DFT results

* tetragonal AgPbInF<sub>6</sub> in P4<sub>2</sub>nm: r²SCAN hole mass (in the ab plane) 5.1 m_e
* triclinic C<sub>7</sub>H<sub>5</sub>Cl<sub>2</sub>N<sub>3</sub> in P-1: r²SCAN+rVV10 electrons per atom (filled shells, Cl 3p) 5.0, band centre from the valence band top (filled shells, Cl 3p) -3.34 eV
* tetragonal SrMgPt<sub>2</sub>Sn in I-4m2: r²SCAN mean Bader basin volume (Sr) 18.8 Å³, mean Bader basin volume (Mg) 6.3 Å³, mean Bader basin volume (Pt) 31.4 Å³, mean Bader basin volume (Sn) 23.2 Å³
* orthorhombic Ag<sub>5</sub>Sb in Cmmm: r²SCAN volume 18.6 Å³ per atom
* monoclinic PbAtBr<sub>2</sub> in C2/m: r²SCAN + SOC valence spin splitting 0.00 meV, valence spin splitting coefficient α 0.00 eV Å, conduction spin splitting 0.00 meV, conduction spin splitting coefficient α 0.00 eV Å
* tetragonal Sn<sub>4</sub>As<sub>2</sub>P in I-42m: r²SCAN+rVV10 electrons per atom (filled shells, Sn 5s) 1.6, band centre from the Fermi level (filled shells, Sn 5s) -6.73 eV, electrons per atom (filled shells, Sn 5p) 2.2, band centre from the Fermi level (filled shells, Sn 5p) -3.68 eV, electrons per atom (filled shells, As 4s) 1.6, band centre from the Fermi level (filled shells, As 4s) -11.08 eV
* triclinic Ca<sub>8</sub>Fe<sub>5</sub>Al<sub>3</sub>O<sub>20</sub> in P1: r²SCAN+U shifted to the HSE06 gap refractive index at 589 nm (along a) 1.93, refractive index at 589 nm (along c) 1.94, refractive index at 589 nm (perpendicular to the ac plane) 2.04
* K2NaPO4 in I-4: r²SCAN + SOC valence spin splitting 0.00 meV, conduction spin splitting 0.00 meV
* LaY2MgO in P4/mmm: r²SCAN plasma frequency 3.48 eV, rms Fermi velocity 4.03 ×10⁵ m/s, resistivity times mean free path 16.8 ×10⁻¹⁶ Ω m², lowest plasma frequency 3.46 eV, highest plasma frequency 3.48 eV, resistivity times mean free path along best axis 16.6 ×10⁻¹⁶ Ω m²
* tetragonal In<sub>3</sub>Sn<sub>4</sub> in I4/mmm: r²SCAN calculated band gap with spin-orbit coupling 0.00 eV
* orthorhombic Ba<sub>4</sub>OSe<sub>3</sub> in Pmm2: r²SCAN+rVV10 nearest neighbours (Ba–O) 2.48 Å, nearest neighbours (Ba–Se) 3.17 Å
* triclinic C<sub>18</sub>H<sub>16</sub>N<sub>2</sub>O<sub>2</sub> in P-1: r²SCAN+rVV10 energy above hull 199 meV/atom, cohesive energy 5.14 eV/atom, density 1.40 g/cm³